Zr2In2N in P-3m1, (0001) surface
functional: r²SCAN
remark: on (0001), next to In
r2SCAN activation energy for dissociation of adsorbed H2O: 0.86 eV
H2O dissociation barrier starting from the gas-phase molecule at the r2SCAN level: 0.52 eV
adsorption energy ΔE_ads of H2O dissociated into neighboring fragments, calculated with r2SCAN: -0.42 eV
transition-state (TS) energy for H2O splitting at the r2SCAN level: 0.517 eV

CrAs (chromium arsenide) in P63/mmc, hexagonal, (10-10) surface
functional: r²SCAN
remark: on (10−10), O next to Cr, H to As and Cr
r2SCAN activation energy for dissociation of adsorbed H2O: 0.48 eV

Hf5Ge2Si2 in Cmce, (100) surface
functional: r²SCAN
remark: on (100), nearest to Ge and Hf
r2SCAN activation energy for dissociation of adsorbed H2O: 0.36 eV
adsorption energy ΔE_ads of H2O dissociated into neighboring fragments, calculated with r2SCAN: -2.09 eV
transition-state (TS) energy for H2O splitting at the r2SCAN level: -0.792 eV

Pd13Te2(010) slab in P-1, triclinic
functional: r²SCAN
remark: on (010), next to Pd
r2SCAN activation energy for dissociation of adsorbed H2O: 1.15 eV
H2O dissociation barrier starting from the gas-phase molecule at the r2SCAN level: 0.66 eV
adsorption energy ΔE_ads of H2O dissociated into neighboring fragments, calculated with r2SCAN: -0.18 eV
transition-state (TS) energy for H2O splitting at the r2SCAN level: 0.66 eV

Ga4Au4Ca3(121) slab in Immm, orthorhombic
functional: r²SCAN
remark: on (121), O next to Ca, H to Au
r2SCAN activation energy for dissociation of adsorbed H2O: 0.39 eV
transition-state (TS) energy for H2O splitting at the r2SCAN level: -0.523 eV

Sr4CuGa3 in Pmm2, (001) surface
functional: r²SCAN
remark: on the second side of (001), O next to Sr, H to Ga and Sr
r2SCAN activation energy for dissociation of adsorbed H2O: 0.11 eV
adsorption energy ΔE_ads of H2O dissociated into neighboring fragments, calculated with r2SCAN: -2.10 eV
transition-state (TS) energy for H2O splitting at the r2SCAN level: -0.669 eV

Zr2Hf2N3(31-1) slab in C2/m, monoclinic
functional: r²SCAN
remark: on (31−1), nearest to Zr
r2SCAN activation energy for dissociation of adsorbed H2O: 0.25 eV
transition-state (TS) energy for H2O splitting at the r2SCAN level: -0.5 eV

AlCoFe2(112) slab in Immm, orthorhombic
functional: r²SCAN
remark: on (112), O next to Fe, H to Co and Fe
r2SCAN activation energy for dissociation of adsorbed H2O: 0.64 eV
H2O dissociation barrier starting from the gas-phase molecule at the r2SCAN level: 0.09 eV
transition-state (TS) energy for H2O splitting at the r2SCAN level: 0.094 eV

SnZrTe(001) slab in P4/nmm, tetragonal
functional: r²SCAN
remark: on (001), O next to Zr, H to Te
r2SCAN activation energy for dissociation of adsorbed H2O: 1.41 eV
H2O dissociation barrier starting from the gas-phase molecule at the r2SCAN level: 0.79 eV
adsorption energy ΔE_ads of H2O dissociated into neighboring fragments, calculated with r2SCAN: 0.49 eV
transition-state (TS) energy for H2O splitting at the r2SCAN level: 0.791 eV

Mn2Zn5Ga in Pbam, (201) surface
functional: r²SCAN
remark: on (201), O next to Mn, H to Mn and Zn
r2SCAN activation energy for dissociation of adsorbed H2O: 1.14 eV
H2O dissociation barrier starting from the gas-phase molecule at the r2SCAN level: 0.77 eV
transition-state (TS) energy for H2O splitting at the r2SCAN level: 0.768 eV

Hf2TiN in P63/mmc, (0001) surface
functional: r²SCAN
remark: on the Hf side of (0001), nearest to Hf
r2SCAN activation energy for dissociation of adsorbed H2O: 0.18 eV
transition-state (TS) energy for H2O splitting at the r2SCAN level: -0.702 eV

Hf3FeN in Cmcm, (130) surface
functional: r²SCAN
remark: on (130), nearest to Hf
r2SCAN activation energy for dissociation of adsorbed H2O: 0.16 eV
transition-state (TS) energy for H2O splitting at the r2SCAN level: -0.697 eV

Mn3CoB4 in Pm, (101) surface
functional: r²SCAN
remark: on the Co side of (101), O next to Mn, H to Co and Mn
r2SCAN activation energy for dissociation of adsorbed H2O: 0.29 eV

Ag19Cu21(001) slab in P1, triclinic
functional: r²SCAN
remark: on the CuAg side of (001), O next to Cu, H to Ag and Cu
r2SCAN activation energy for dissociation of adsorbed H2O: 1.21 eV
H2O dissociation barrier starting from the gas-phase molecule at the r2SCAN level: 0.91 eV
transition-state (TS) energy for H2O splitting at the r2SCAN level: 0.91 eV

V2AlN in P63/mmc, (10-10) surface
functional: r²SCAN
remark: on (10−10), next to V
r2SCAN activation energy for dissociation of adsorbed H2O: 0.67 eV
transition-state (TS) energy for H2O splitting at the r2SCAN level: -0.016 eV

TiCoSi in Pnma, (210) surface
functional: r²SCAN
remark: on (210), O next to Ti, H to Si and Ti
r2SCAN activation energy for dissociation of adsorbed H2O: 0.64 eV
transition-state (TS) energy for H2O splitting at the r2SCAN level: -0.384 eV
adsorption energy ΔE_ads of H2O dissociated into neighboring fragments, calculated with r2SCAN: -1.47 eV